Calculations on the niobium vanadium selenide NbVSe4 (space group Pm, No. 6) with rVV10 yield a net moment of 0.30 μB per atom.